Computed values

Formula & Space group & Theory & Remark & Density of states within about 0.2 eV of the Fermi level [states/eV per atom] \\
\hline
trigonal Hf$_{3}$S$_{2}$Se$_{3}$Te & P3m1, #156 & PBE+D3(BJ) & doubtful & 0.159 \\